DFT results

Q: What does HSE06 on r²SCAN geometries give for an O atom (bonded to 2 In and 2 Zn; 2.60 Å from the defect) at an O vacancy holding two H (charge +2; as one H on metal and a hydroxyl; the missing O was bonded to 1 In and 2 Ga; nearest metals Ga at 1.9 Å, Ga at 2.1 Å, In at 2.3 Å, Zn at 2.9 Å and Zn at 3.1 Å) in InGaZnO₄ with an amorphous structure (remark: such values missed their lab check; a learned potential made the glass; includes a lasting rearrangement of the glass)?
A: The C_Q (e²qQ/h) of ¹⁷O is 1.90 MHz.